Within r2SCAN, La3Pt2Ga9 (space group Immm) is found to have an absorptive part of the interband relative permittivity at 0.5 eV of 53, an absorptive part of the interband relative permittivity at 0.75 eV of 41, an absorptive part of the interband relative permittivity at 1 eV of 40, an absorptive part of the interband relative permittivity at 1.25 eV of 34, an absorptive part of the interband relative permittivity at 1.5 eV of 29 and an absorptive part of the interband relative permittivity at 2 eV of 27.